| formula | case | theory | remark | min. d(O–Hf), adsorbate O to surface Hf [Å] | largest change in O-O bond length on adsorption [Å] |
|---|---|---|---|---|---|
| O2 adsorbed on bare amorphous HfO2 | coverage 0.84 per nm², intact | r2SCAN+rVV10 | one small patch, and a learned potential made the glass | 2.46 | 0.002 |